DFT results

crystal & method & segregation energy per defect [eV] & excess volume [Å] \\
\hline
a Σ5(210) grain boundary in Cu with S in hole 1 and its roomy atom taken out, in a 4-fold cell & PET-MAD (a learned potential) & -0.569 & 0.692 \\